RPBE//r2SCAN+rVV10 run on germanium (100) surface in the 2×1 reconstruction with one hydrogen atom at each end of every dimer, etch step (*Ge)2(*GeH)GeH + CF2(g) → (*Ge)(*GeH)GeH-CF2-*Ge (CF2 inserting into the Ge-Ge back bond), cell area 1.28 nm² (remark: not checked against measurements) finished: binding energy of the reactant to the surface (negative if bound) = 0.22 eV, E_rxn (product minus isolated reactants) = -0.65 eV
HSE06-D3(BJ)//r2SCAN+rVV10 run on Si0.5Ge0.5(100)-(2×1), with one H on each dimer atom, etch step (*Si)2(*SiH)GeH + H2O2(g) → (*Si)(*SiH)GeH(OH) + *Si(OH) (H2O2 breaking the Ge-Si back bond), at a site where one Ge atom starts bonded to H at 1.54, Si at 2.40, Si at 2.41, Si at 2.44 Å, 1.22 nm² cell (remark: not checked against measurements; one random arrangement of the alloy) finished: initial-state adsorption energy E_ads (negative values indicate binding) = -0.27 eV, energy change from the separated reactants to the product = -3.35 eV
rev-vdW-DF2//r2SCAN+rVV10 run on Si(100) (2×1) surface with two H per dimer, one on each dimer atom, reaction Si-H* + Hf(NEt2)4 → Si-Hf(NEt2)3* + HNEt2 (ligand exchange on a hydrogen-ended surface), 1.18 nm² supercell (remark: not checked against measurements) finished: binding energy before reaction (negative if bound) = -0.91 eV, reaction energy after desorption of the gaseous product, relative to the separated reactants = -0.18 eV, ΔE_rxn from the separated reactants to the separated products, at the most favourable site found = -0.29 eV, ΔE_rxn from the separated reactants to the adsorbed products, prior to desorption = -0.42 eV, energy needed to release the adsorbed product into the gas phase = 0.24 eV
r2SCAN+rVV10 run on α-cristobalite SiO2(101) terminated by 4.9 non-geminal single silanol groups per nm², reaction O-MoCl3(OH)* + H2O → O-MoCl2(OH)2* + HCl (co-reactant's ligand exchange; following O-H* + MoCl5 → O-MoCl4* + HCl and then O-MoCl4* + H2O → O-MoCl3(OH)* + HCl; the grafted Mo is bonded to one O of the surface), 1.63 nm² supercell (remark: not checked against measurements) finished: binding energy before reaction (negative if bound) = -1.11 eV, reaction energy after desorption of the gaseous product, relative to the separated reactants = 0.21 eV, ΔE_rxn from the separated reactants to the separated products, at the most favourable site found = 0.12 eV, ΔE_rxn from the separated reactants to the adsorbed products, prior to desorption = -0.35 eV, energy needed to release the adsorbed product into the gas phase = 0.56 eV